Task: estimate the detailed balance with unit sticking on RPBE//rev-vdW-DF2 result for NO/Mo(321) (remark: the same calculation in rev-vdW-DF2 missed its lab check on binding energies; some starts fell apart, so it may be short-lived).
Answer: common logarithm of the desorption rate coefficient k_des in s⁻¹ at 200 °C -13.7, common logarithm of the desorption rate coefficient k_des in s⁻¹ at 300 °C -8.4 and common logarithm of the desorption rate coefficient k_des in s⁻¹ at 400 °C -4.7

Task: estimate the detailed balance with unit sticking on r2SCAN+rVV10//rev-vdW-DF2 result for RuCl3/Ru(0001) (remark: the same calculation in rev-vdW-DF2 missed its lab check on binding energies; some starts fell apart, so it may be short-lived).
Answer: common logarithm of the desorption rate coefficient k_des in s⁻¹ at 200 °C -37.2, common logarithm of the desorption rate coefficient k_des in s⁻¹ at 300 °C -27.6 and common logarithm of the desorption rate coefficient k_des in s⁻¹ at 400 °C -20.9